{"compound": "NiSi(010) (clean surface, Pnma indexing, b = shortest axis)", "system": "Br atom (bonded to Si of the surface) of reacted TiBr4 (split into Br3Ti (on Ni and Si) and Br (on Si)), θ = 0.89 nm⁻²", "method": "PBEsol ΔSCF on r2SCAN+rVV10 geometries", "remark": "its lab check passed, but had no case like this; the thin slab distorts; the surface is metastable, as it has a lower form; other products may be lower", "BE(Br 3d5/2) relative to the Fermi edge with single-line experimental calibration [eV]": 68.87}